Calculated properties

| crystal | space group | system | functional | remark | result |
|---|---|---|---|---|---|
| a-In2O3 | - | O atom (bonded to 4 In; 3.07 Å from the defect) at interstitial H (charge -1; as H on metal; nearest metals In at 1.9 Å, In at 2.0 Å, In at 2.9 Å, In at 3.1 Å and In at 3.1 Å) | r2SCAN | not checked against measurements; a learned potential made the glass; usually not the lowest form at this charge; without the cell's charged background, about 0.2 eV higher per unit of positive charge; with the core hole its sign may differ | initial-state ΔBE(O 1s) vs. the O mean in the defect-free film -0.02 eV; ΔEB(O 1s, initial state) with respect to the same site in the defect-free cell -0.09 eV |
| elementary step CH3C* → CH3* + C* on HfN(100) with mixed Hf/N termination | - | - | rev-vdW-DF2 | not checked against measurements; the program warned about an electronic state | energy change of the surface reaction, each species adsorbed on its own -0.13 eV |
| amorphous InGaZnO4 of low density (4.75 g/cm³) | - | O atom (bonded to 1 In, 1 Ga and 2 Zn at 1.87 to 2.23 Å), defect-free, quenched sample 1 | LAK on r2SCAN geometries | such values missed their lab check; a learned potential made the glass | ¹⁷O quadrupole coupling C_Q (eQV_zz/h) 3.11 MHz |
| amorphous phase of In-Ga-Zn-O with 5:1:3 cation stoichiometry | - | O atom (bonded to 2 In and 2 Zn; 3.70 Å from the defect) at an O vacancy holding one H (charge +1; as H on metal; the missing O was bonded to 2 In, 1 Ga and 1 Zn; nearest metals In at 2.0 Å, In at 2.2 Å, Zn at 2.5 Å, Ga at 2.8 Å and Zn at 3.6 Å) | LAK on r2SCAN geometries | such values missed their lab check; a learned potential made the glass; the structure isn't a minimum in HSE06; the sign means little, as η is near 1 | ¹⁷O quadrupole coupling C_Q (eQV_zz/h) -2.23 MHz |
| low quartz (SiO2) | - | Fe_i defect, total magnetization (μB): 3 for q = +1, 4 for q = 0, metastable minimum for q = 0 | r2SCAN | this method missed its lab check | E(1+/0) - E_VBM 5.64 eV; E_CBM - E(1+/0) 0.97 eV |
| ZnSe | - | W_Zn defect | HSE06 | - | photoluminescence linewidth at 300 K for recombination of a conduction-band electron with the defect in charge state +2 0.34 eV |
| gas-phase dissociation Hf(OtBu)4 → Hf(OtBu)3 + OtBu | - | - | PBE0-D3(BJ)//ωB97X-D3(BJ) | not checked against measurements | bond dissociation energy at 0 K 5.07 eV |
| hydroxylated rutile SnO2(110) with 4.7 terminal and 4.7 bridging OH groups per nm² | - | reaction O-H* + HfCl4 → O-HfCl3* + HCl (first ligand exchange), 1.29 nm² supercell | r2SCAN+rVV10 | this method missed its lab check on barriers; a higher saddle may lie on the way; a more strongly bound state lies off this path; sensitive to the slab's thickness | surface reaction barrier from the adsorbed reactant, E_act 0.73 eV; overall activation energy, largest rise from any state to a later one, with desorption included 0.99 eV |
| gas-phase dissociative attachment (e + SiCl3(NiPr2) → NiPr2 + SiCl3⁻) | - | - | B2GP-PLYP-D3(BJ)//ωB97X-D3(BJ) | not checked against measurements | thermodynamic threshold (T = 0 K) 1.28 eV |
| (1 1 1) CuAl surface | C2/m, No. 12 | outer planes as cut: AlCu/Cu/Al2/Cu2 at depths of 0.0/0.3/1.1/1.4 Å, axes: 12.1 × 4.1 × 6.9 Å | r2SCAN+rVV10//rev-vdW-DF2 | not checked against measurements | vacuum work function 4.57 eV |
| Cu2O(100) with 5.6 bridging OH per nm² (a model of copper's native oxide), carrying the product of O-H* + Ru(PhEt)(Et-chd) → O-Ru(PhEt)(Et-chd·H)* | - | reaction Ru(PhEt)(Et-chd·H)* + H2 → RuH(PhEt)(Et-chd·H)* + H* (with that H on an atom that held the fragment), surface cell area 1.43 nm² | r2SCAN+rVV10 | a product has no bond to the surface, and might desorb; other bonds change too | H-O distance of the bond formed in the reaction, in the product geometry 0.98 angstrom; Ru-H distance of the bond formed in the reaction, in the product geometry 1.60 angstrom |
| gas-phase ligand-exchange reaction NbI5 + AlCl3 → NbClI4 + AlCl2I | - | - | CCSD(T)//ωB97X-D3(BJ) | not checked against measurements | ΔrH(298 K) 9.8 kJ/mol |
| rutile-structured TiO2 with 2 aluminum substituted for titanium and 1 missing oxygen atom per 16 formula units | - | min-energy config. found, (101) film, 50% of full strain to SnO2 lattice, SG P1, ideal rutile axes | r2SCAN+rVV10 | not checked against measurements; the rutile cell can't hold a distortion that may lower it; for one orientation of the dopants | lattice constant a 4.644 angstrom; b lattice parameter 4.658 angstrom; c 2.929 angstrom; V per formula unit 31.65 Å^3; largest deviation of α, β or γ from 90° 2.1 deg |
| near-interfacial H_i defect in an a-Al2O3/a-SiO2 stack | - | 2.5 Å inside a-Al2O3 from interface 2, coordinated by 1 O (q = +1) or 2 Al (q = -1), EF = EV of a-Al2O3, H2 molecule reference | r2SCAN | one site in one model; not checked against measurements | defect formation energy in charge state 0 2.38 eV; defect formation energy in charge state -1 3.63 eV |
| gas-phase reaction AlMe2(NEtMe) → AlMe2(NHMe) + C2H4 | - | - | ωB97M-V | - | magnitude of the imaginary vibrational frequency at the first-order saddle point 881 1/cm; RTS(C-H) for bond breaking 1.740 angstrom; RTS(N-C) for bond breaking 1.562 angstrom; transition-state N-H bond length (bond being formed) 1.136 angstrom |
| gaseous SiF2Cl | - | name: chlorodifluorosilyl radical | binary-encounter-Bethe (BEB) theory on Hartree-Fock orbitals with an ωB97M-V threshold | not checked against measurements | total electron-impact ionization cross section at 70 eV 6.89 Å²; total electron-impact ionization cross section at 100 eV 7.00 Å²; total electron-impact ionization cross section at 200 eV 5.91 Å²; total electron-impact ionization cross section at 500 eV 3.67 Å²; total electron-impact ionization cross section at 1000 eV 2.28 Å² |
| amorphous phase of In-Ga-Zn-O with 1:3:2 cation stoichiometry | - | O atom (bonded to 3 Ga at 1.86 to 1.93 Å), pristine structure from quench run 4 | LAK on r2SCAN geometries | such values missed their lab check; a learned potential made the glass | ¹⁷O quadrupole coupling C_Q (eQV_zz/h) 5.50 MHz |
| amorphous Si3N4 with NH2 and NH surface densities of 4.3 and 4.3 nm⁻², respectively | - | F atom (bonded to Si; F-Si 1.62 Å) of intact adsorbed SiF4, adsorbed at a surface density of 0.86 × 10¹⁴ per cm² | HSE06 ΔSCF on r2SCAN+rVV10 geometries | its lab check passed, but had no case like this; one small patch, and a learned potential made the glass; the surface is metastable, as it has a lower form; at best metastable, as a reacted form is lower | F 1s core-level binding energy (CLBE, from the surface's pre-adsorption vacuum level, aligned to one measured peak) 690.07 eV |
| amorphous HfO2 surface bearing 6.7 OH groups per nm² | - | full inhibitor layer of methoxytrimethylsilane (bound by SiMe3(OMe) + H* → SiC3H9* + CH4O), 1.19 nm² supercell, coverage of 2.5 molecules/nm² | r2SCAN+rVV10 | this method missed its lab check on layers' densities and losses; one patch of a glass that a learned potential made | average ΔE of reaction per molecule -0.36 eV; ΔE_rxn for re-adsorbing the most weakly bound molecule -0.21 eV |
| wurtzite Al0.67Sc0.33N containing 2.08 at.% indium relative to total cations | - | zero stress, one Al31Sc16InN48 special quasirandom structure (SQS) | PBEsol | - | basal-plane static dielectric constant at fixed strain 10.06; static dielectric constant along c at fixed strain 13.90 |
| SiMe3(OMe) adsorbed on bare Ir(111) | - | coverage 0.98 per nm², intact | r2SCAN+rVV10 | - | shortest O_ads–Ir_surf bond distance 2.38 angstrom; largest Si-O bond length change upon adsorption 0.050 angstrom; largest C-O bond length change upon adsorption 0.017 angstrom; largest Si-C bond length change upon adsorption -0.012 angstrom |
| Zr9Ni11 | I4/m | r2SCAN structure | PBEsol | - | average carrier speed at the Fermi level 2.13 ×10⁵ m/s |
| the gas-phase dissociation Ni(CO)3(SMe2)⁻ (in loosely held pieces) → Ni(CO)3⁻ + Me2S | - | - | ωB97M-V//ωB97X-D3(BJ) | not checked against measurements; the double hybrid and the other functionals disagree | ΔE_diss(0 K) 0.26 eV |
| amorphous phase of In-Ga-Zn-O with 2:2:1 cation stoichiometry | - | O atom (bonded to 1 In and 2 Ga at 1.84 to 2.12 Å) (the lower in coupling of 2 such), pristine structure from quench run 4 | HSE06 on r2SCAN geometries | such values missed their lab check; a learned potential made the glass | ¹⁷O quadrupole coupling C_Q (eQV_zz/h) 5.82 MHz |